DFT results

- HfIrGa (P-62m): r²SCAN net spin moment 0.02 μB per atom
- AgMnF₅ (No. 15): r2SCAN+U net spin moment 0.43 μB per atom
- KPu(SO₄)₂ (No. 2): r²SCAN net spin moment 0.42 μB per atom
- Ra₂CrUO₆ (No. 225): r2SCAN+U net spin moment 0.20 μB per atom